First-principles data

According to r²SCAN+U, triclinic SrMn(CO3)2 (P-1) has a density of 3.63 g/cm³ and an energy above competing phases of 18 meV/atom.